Simulation summary

lithium fluoride (Fm$\bar{3}$m); r2SCAN meta-GGA (remark: doubtful); directionally averaged hole effective mass (harmonic mean) 2.324 m_e
CuAu-ordered GaAlN$_2$ (P$\bar{4}$m2); DFT (PBEsol); elastic stiffness coefficient c$_{33}$ 275.0 GPa; elastic stiffness coefficient c$_{44}$ 162.0 GPa; ν (Hill average) 0.261; empirical-model Hv 16.79 GPa; v$_L$ (polycrystal) 8.524 km/s; transverse acoustic velocity v$_T$ in polycrystalline form 4.845 km/s
SiGe (P-3m1); DFT-LDA (remark: doubtful: the gap is so narrow that the bands may be crossed or inverted); theoretical direct gap E$_g$,dir 0.068 eV
Heusler MgNi2In (Fm-3m); PET-OMAD-S (machine-learned potential); G$_H$ 33.84 GPa; VRH Young's modulus 92.40 GPa; elastic stiffness coefficient c$_{11}$ 123.3 GPa; elastic stiffness coefficient c$_{12}$ 109.9 GPa; elastic stiffness coefficient c$_{44}$ 83.31 GPa; ν (Hill average) 0.365
layered LiRhO2 (R-3m); PET-OMAD-S (machine-learned potential); elastic stiffness coefficient c$_{44}$ 35.21 GPa; ν (Hill average) 0.325; v$_L$ (polycrystal) 5.417 km/s; transverse acoustic velocity v$_T$ in polycrystalline form 2.760 km/s; Debye temperature derived from elastic moduli 437.5 K
C15 HfW$_2$; TPSS; density of electronic states g(E) within roughly 0.2 eV on either side of the Fermi level 0.407 states/eV per atom
fluorite-type strontium dichloride; r2SCAN+D3(BJ); electron effective mass m* 0.72 m_e
NbZrTi2N4 (P4/mmm); PET-OMat-S (machine-learned potential); formation energy from the elements -1.54 eV per atom